DFT results

compound  symmetry  case  functional  result  lab value
chalcopyrite-type zinc silicon diphosphide  -  (110)-oriented surface, film thickness 17.2 Å  HSE06@PBE  valence band maximum below the vacuum level 6.03 eV  -
Ag1 Al2 Co1  -  thin (110)-oriented layer, film thickness ~8 Å, plane indexed on the ordered lattice, Sn replacing the outermost Al atoms  DFT (PBEsol)  ⟨dNN⟩ 2.519 Å; z_max − z_min of the atomic positions 6.924 Å; distance from a substituent to the closest unsubstituted atom of the slab 2.565 Å  -
argutite (germanium oxide)  -  (001)-oriented surface, film thickness 5.8 Å  HSE06@PBE  calculated band-gap energy 4.02 eV  bulk GeO2 (rutile, P42/mnm): optical gap = 5.35 eV (direct-allowed transition)
monoclinic Ba1 Ga4 Sr1 Te8  C2  point defect V_Te^× (site 2 of 4), 28-atom supercell, elemental reference states  PET-OMat-S (machine-learned potential)  formation enthalpy 1.73 eV  -